Calculated properties

Compound & Symmetry & Case & Theory & Result \\
\hline
HfSnS2Se2 & P2/m & sheet, 1 layer & PBE+D3(BJ) & mean distance to the nearest neighbour 2.612 Å; height between the outermost atoms 3.252 Å; lattice constant a 3.687 Å; lattice constant b 6.536 Å \\
Mo$_2$Ti & Fmmm & (001)-oriented surface, 6.6-Å-thick slab & DFT-PBEsol & mean distance to the nearest neighbour 2.649 Å; distance between the film's outermost nuclei 4.284 Å; shortest distance between two atoms 2.649 Å \\
wurtzite AlN & P63mc & (11-20) surface, 6.2 Å film & DFT-PBEsol & mean distance to the nearest neighbour 1.823 Å; distance between the film's outermost nuclei 4.662 Å; shortest distance between two atoms 1.792 Å \\
HgBaO$_2$ & R-3m & (11-20)-oriented surface, 8.4-Å-thick slab & DFT-PBE & mean distance to the nearest neighbour 2.143 Å; distance between the film's outermost nuclei 5.990 Å; shortest distance between two atoms 1.984 Å \\